Formula  Symmetry  Case  Functional  Remark  Result
orthorhombic Co6NbTi5  Immm  -  N12  -  density of states within about 0.4 eV of the Fermi energy 0.966 states/eV per atom
orthorhombic AlAsO4  Cmmm  -  HSE12  -  calculated Eg^dir 4.150 eV; orientationally averaged effective hole mass (harmonic average) 1.244 m₀
trigonal Al2ZnAu2La (11-20)  P-3m1  t_film = 4.4 Å  SevenNet-l3i5 (machine-learned potential)  -  E_surf 0.87 J m⁻²
tetragonal CuPd3Sr2Sb4  P-4m2  -  r²SCAN+SOC  -  density of states within about 0.4 eV of the Fermi energy 0.381 states/eV per atom
cubic RuCo3V4  Im-3m  -  HSE06  -  calculated energy gap 0.00 eV
2H-TaSe2  P63/mmc  Mg substituting for Ta, 1 in 8  LDA  doubtful: it includes the strain energy of another functional's geometry  substitution energy E_sub 1.74 eV
triclinic AlIn2PAs2  P1  neutral indium vacancy defect (site 4 of 4), 24-atom supercell  PBEsol  -  average displacement of first-nearest-neighbor atoms away from the defect site -0.208 Å; largest displacement magnitude among host-lattice atoms 0.326 Å
trigonal Zn3Cd4MgS8  P3m1  arsenic atom occupying a sulfur lattice site (site 5 of 8), on 1 of 24 sublattice sites  HSE06  doubtful: differences from other cells or methods may come from unequal k-meshes, smearings or other settings  calculated max. energy gap near EF 1.525 eV